First-principles data

r²SCAN gives LuMoO4Cl (P-1) (biaxial ε∥ = +1%, (001) plane) a lowest zone-center optical phonon frequency (negative if imaginary) of 62.05 cm^-1, a relative permittivity εr (electronic contribution, averaged over directions) of 3.585 and a directionally averaged long-wavelength refractive index of 1.893.

SevenNet-l3i5 (machine-learned potential) predicts that B2CTe (I-42d) (remark: doubtful: it relaxed to a cell whose proportions differ from the given one's by over 8%; without LO-TO splitting) has a highest optical phonon frequency at Γ of 800 cm^-1.

LDA (VWN) predicts that LuScZnIn (I4/mmm) (remark: doubtful: it includes the strain energy of another functional's geometry) has a formation energy referenced to the P4/mmm phases of Sc2ZnIn and Lu2ZnIn of 6.156 meV atom⁻¹.

HSE06+D3 gives Se5S3 (P1) (at 6 GPa) a theoretical band gap of 1.61 eV.

PET-OMAD-S (machine-learned potential) gives SrAuLiSi2 (I-4m2) a lowest zone-center optical phonon frequency (negative if imaginary) of 97.60 cm^-1.

r²SCAN predicts that NaLiAl2O4 (R-3m) (1 + 1 superlattice) has a conduction-band effective mass of 0.53 m0.

PBEsol predicts that CsTl2NbSe4 (I-42m) has a ΔEf of -0.72 eV per atom.

HLE16 gives MoW2N6 (C222) (at 1.5 GPa) (remark: doubtful) a relative permittivity εr (electronic contribution, averaged over directions) of 14.45 and a directionally averaged long-wavelength refractive index of 3.801.

rMS-RPBEl gives Sr2Au2PAs (P-6m2) a cell volume per atom of 24.5 Å³/atom.

PBEsol predicts that Cd6PtAg (Amm2) (remark: doubtful: it relaxed to a cell whose proportions differ from the given one's by over 8%) has a lowest zone-center optical phonon frequency (negative if imaginary) of 25.03 cm^-1.

SCAN0 predicts that CuScW2O8 (C2/c) has a theoretical band gap of 3.01 eV.

HSE06 predicts that YSbSe (I4/mmm) has a density of states within about 0.2 eV of the Fermi energy of 0.045 states/eV per atom.

r²SCAN predicts that Cd6Se5Te (P3m1) has a cell volume per atom of 29.9 Å³/atom.

SCAN predicts that VTa2B2 (P4/mbm) (in the unit cell of VMo2B2) has a theoretical band gap of 0.00 eV.

PBEsol predicts that Ca2PdZn2 (C2/m) has a theoretical band gap of 0.00 eV.

mBEEF predicts that ScPdSn (F-43m) has a density of states within about 0.2 eV of the Fermi energy of 0.865 states/eV per atom and an average Fermi velocity of 3.697 10⁵ m/s.

rVV10 predicts that Pt2ZrTiS4Se4 (C2/m) (remark: doubtful: the gap is so narrow that the bands may be crossed or inverted) has a theoretical direct band gap of 0.278 eV.

LDA gives Hg3ZnSe4 (I-42m) a ΔEf of -0.32 eV per atom.

PBEsol gives SnSi3 (Cmcm) (biaxial ε∥ = -1%, (001) plane) a cell volume per atom of 22.8 Å³/atom.

PBEsol predicts that ScSnIO6 (P312) has a stiffness matrix element C33 of 92.15 GPa, a stiffness matrix element C44 of 33.27 GPa, a Poisson's ratio (Voigt–Reuss–Hill average) of 0.337, a polycrystalline longitudinal sound velocity of 5.125 km/s, a shear sound speed (polycrystalline) of 2.543 km/s and a θD^el of 352.0 K.

r²SCAN predicts that Sr2AgAuO4 (C2/m) has a conduction-band effective mass of 0.37 m0.

PET-OMat-S (machine-learned potential) gives CaNiCuSi (P-6m2) a ΔEf of -0.43 eV per atom.

PET-OMat-S (machine-learned potential) gives KNaMg2Bi2 (P4mm) a Hill-averaged shear modulus GH of 10.32 GPa, an E_Hill of 26.30 GPa, a stiffness matrix element C11 of 45.78 GPa, a stiffness matrix element C12 of 8.75 GPa, a stiffness matrix element C13 of 11.55 GPa and a stiffness matrix element C33 of 24.81 GPa.

r²SCAN+D3(BJ) predicts that BiSbSSe2 (C2/m) has a highest phonon frequency at q = 0 for the cell used in the calculation of 254.2 cm^-1.